Q: What does HSE06 on r²SCAN geometries give for an H atom (neighbours Zn at 1.64 Å (which has 3 O); nearest O at 2.53 and 2.71 Å) with the most spin in its sphere at an O vacancy holding two H (charge +1; as two H on metals; the missing O was bonded to 2 Ga and 2 Zn; nearest metals Ga at 1.8 Å, Zn at 2.1 Å, Ga at 2.7 Å, Zn at 3.0 Å and Zn at 3.6 Å) in amorphous InGaZnO4 of low density (5.24 g/cm³) (remark: a learned potential made the glass; the structure isn't a minimum in HSE06; this form is never the stable one in HSE06)?
A: The ¹H isotropic hyperfine coupling constant is 938 MHz, the smallest-magnitude eigenvalue of the ¹H hyperfine matrix is 936 MHz, the principal value of A(¹H) with the second-largest magnitude is 937 MHz and the ¹H A-tensor principal value (largest by absolute value) is 941 MHz.

Q: What does HSE06 on r²SCAN geometries give for an H atom (neighbours Zn at 1.77 Å (which has 4 O), Zn at 1.83 Å (3 O); nearest O at 2.49 and 2.50 Å) with the most spin in its sphere at interstitial H (charge 0; as H on metal; nearest metals Zn at 1.8 Å, Zn at 1.8 Å, Zn at 2.6 Å, Zn at 2.7 Å and Zn at 3.1 Å) in amorphous ternary oxide containing gallium and zinc in a mole ratio of 1 to 5 (remark: a learned potential made the glass; the structure isn't a minimum in HSE06; this form is never the stable one in HSE06)?
A: The ¹H isotropic hyperfine coupling constant is 796 MHz, the smallest-magnitude eigenvalue of the ¹H hyperfine matrix is 794 MHz, the principal value of A(¹H) with the second-largest magnitude is 796 MHz and the ¹H A-tensor principal value (largest by absolute value) is 799 MHz.